{"formula": "CsInBr3", "sg": "P-1", "xc": "DFT-PBEsol", "Debye temperature from elastic wave velocities [K]": 96.02}
{"formula": "Ge2Mg2Se3Te", "sg": "Cm", "xc": "PET-MAD-S 1.6 (machine-learned potential)", "Debye temperature from elastic wave velocities [K]": 267.3}
{"formula": "V2Mo5", "sg": "C2/m", "xc": "DFT-PBEsol", "Debye temperature from elastic wave velocities [K]": 465.9}
{"formula": "Ca6SeS5", "sg": "C2/m", "xc": "DFT (r2SCAN)", "Debye temperature from elastic wave velocities [K]": 442.5}
{"formula": "MoGeO4", "sg": "I41md", "xc": "DFT-PBEsol", "Debye temperature from elastic wave velocities [K]": 643.1}
{"formula": "Ca3PBr2Cl", "sg": "P4/mmm", "xc": "DFT (LDA)", "Debye temperature from elastic wave velocities [K]": 337.9}
{"formula": "Ti3RhCo8", "sg": "P2/m", "xc": "DFT-PBEsol", "Debye temperature from elastic wave velocities [K]": 532.7}
{"formula": "Ru3Rh2CoAl6", "sg": "Immm", "xc": "DFT-PBEsol", "Debye temperature from elastic wave velocities [K]": 567.5}
{"formula": "BaZn2Ge2O7", "sg": "Cmcm", "xc": "MACE-MPA-0 (machine-learned potential)", "Debye temperature from elastic wave velocities [K]": 313.3}
{"formula": "Ga5Al2N5P2", "sg": "Cm", "xc": "PET-MAD-S 1.6 (machine-learned potential)", "Debye temperature from elastic wave velocities [K]": 588.3}
{"formula": "Ca4N2ClI", "sg": "R-3m", "xc": "DFT-PBEsol", "Debye temperature from elastic wave velocities [K]": 398.4}
{"formula": "Pu2TaRh9", "sg": "P-3m1", "xc": "DFT-PBEsol", "Debye temperature from elastic wave velocities [K]": 350.9}
{"formula": "K2MgSnS4", "sg": "I-42m", "xc": "DFT-PBEsol", "Debye temperature from elastic wave velocities [K]": 260.2}
{"formula": "BiAl3O6", "sg": "C2", "xc": "DFT-PBEsol", "Debye temperature from elastic wave velocities [K]": 373.3}
{"formula": "LaAuIn", "sg": "Pnma", "xc": "DFT-PBEsol", "Debye temperature from elastic wave velocities [K]": 178.7}
{"formula": "KRb3AuBr2Cl", "sg": "Pm", "xc": "DFT (r2SCAN)", "Debye temperature from elastic wave velocities [K]": 137.2}
{"formula": "LaScHfPt2", "sg": "F222", "xc": "hybrid DFT (HSE06)", "Debye temperature from elastic wave velocities [K]": 189.6}
{"formula": "Ba3SrAu2O", "sg": "Immm", "xc": "MACE-MPA-0 (machine-learned potential)", "Debye temperature from elastic wave velocities [K]": 164.2}
{"formula": "TlHfS2F", "sg": "P21/m", "xc": "DFT-PBEsol", "Debye temperature from elastic wave velocities [K]": 166.8}
{"formula": "WInO4", "sg": "C2/m", "xc": "PET-OMat-S (machine-learned potential)", "remark": "doubtful: it relaxed to a cell whose proportions differ from the given one's by over 8%", "Debye temperature from elastic wave velocities [K]": 442.9}
{"formula": "Cu2SiSe3", "sg": "Cmc21", "xc": "PET-OMAD-S (machine-learned potential)", "Debye temperature from elastic wave velocities [K]": 285.8}
{"formula": "La4Y2C3Se3", "sg": "C2/m", "xc": "DFT-PBEsol", "Debye temperature from elastic wave velocities [K]": 335.1}
{"formula": "NiCoRuSi2", "sg": "Pmma", "xc": "MACE-MPA-0 (machine-learned potential)", "Debye temperature from elastic wave velocities [K]": 468.9}
{"formula": "Sr4Al5Ga", "sg": "Amm2", "xc": "PET-OMAD-S (machine-learned potential)", "Debye temperature from elastic wave velocities [K]": 280.3}
{"formula": "In5P4Sb", "sg": "Imm2", "xc": "DFT-PBEsol", "Debye temperature from elastic wave velocities [K]": 266.2}
{"formula": "Ir12CoRu2", "sg": "I4/m", "xc": "PET-OMat-S (machine-learned potential)", "Debye temperature from elastic wave velocities [K]": 438.0}
{"formula": "SrMg3SnN4", "sg": "Cm", "xc": "DFT-PBEsol", "Debye temperature from elastic wave velocities [K]": 459.9}
{"formula": "Pd13Si2", "sg": "P-1", "xc": "DFT-PBEsol", "Debye temperature from elastic wave velocities [K]": 270.9}
{"formula": "K3ScH5F", "sg": "P1", "xc": "PET-MAD-S 1.6 (machine-learned potential)", "Debye temperature from elastic wave velocities [K]": 291.0}
{"formula": "PtNi2B", "sg": "Cmcm", "xc": "DFT-PBEsol", "Debye temperature from elastic wave velocities [K]": 351.5}
{"formula": "PdFe3CuNi2", "sg": "P1", "xc": "EAM (force field)", "Debye temperature from elastic wave velocities [K]": 298.5}
{"formula": "LaYMg2Cd4", "sg": "P4/mmm", "xc": "DFT (r2SCAN)", "Debye temperature from elastic wave velocities [K]": 239.3}